{"compound": "Sc₂MgS₃", "space_group": "P3̄m1, No. 164", "method": "r²SCAN", "minimum principal-axis plasma energy ħω_p,min [eV]": 1.03, "intermediate-to-maximum principal plasma frequency ratio": 1, "integrated solar absorptance A_sol of an optically flat surface [%]": 51, "T_vis (daylight, 200 nm thick film) [%]": 0.00, "plasmonic FOM (−Re ε/Im ε) at 555 nm": 0.62, "R at 555 nm [%]": 48}
{"compound": "Ni₅Ge₃", "space_group": "C2/c, No. 15", "system": "wavelength: 250, thickness: 10", "method": "PBEsol", "minimum principal-axis plasma energy ħω_p,min [eV]": 3.12, "intermediate-to-maximum principal plasma frequency ratio": 1, "R at 250 nm [%]": 47, "plasmonic FOM (−Re ε/Im ε) at 250 nm": 0.00, "CIELAB lightness": 75, "a* (redness/greenness)": 2}
{"compound": "Sn4Se4Br", "space_group": "I4/m", "method": "r2SCAN+rVV10", "minimum principal-axis plasma energy ħω_p,min [eV]": 1.66, "intermediate-to-maximum principal plasma frequency ratio": 0.35, "integrated solar absorptance A_sol of an optically flat surface [%]": 56, "T_vis (daylight, 10 nm thick film) [%]": 22, "plasmonic FOM (−Re ε/Im ε) at 633 nm": 0.00, "R at 633 nm [%]": 48}
{"compound": "ordered Zr₀.₅Ti₀.₅N", "space_group": "P4/mmm, No. 123", "method": "r²SCAN", "minimum principal-axis plasma energy ħω_p,min [eV]": 7.72, "intermediate-to-maximum principal plasma frequency ratio": 1, "integrated solar absorptance A_sol of an optically flat surface [%]": 22, "T_vis (daylight, 10 nm thick film) [%]": 73, "plasmonic FOM (−Re ε/Im ε) at 633 nm": 4.65, "R at 633 nm [%]": 89}